{"formula": "RbK3N4F2", "sg": "Cm", "xc": "r2SCAN", "min. Rb–1NN distance [Å]": 2.780, "maximum distance from Rb to its first-shell neighbors [Å]": 3.136}